Calculated properties

Bi3As5Te6 (space group Pm) was studied in DFT (r2SCAN), where its shortest distance from Bi to its first shell of neighbours equals 2.786 Å and its longest distance from Bi to its first shell of neighbours equals 3.226 Å.

Rb2LaBiS4 (space group P2/m) was studied in hybrid DFT (HSE06), where its shortest distance from Bi to its first shell of neighbours equals 2.853 Å and its longest distance from Bi to its first shell of neighbours equals 2.869 Å.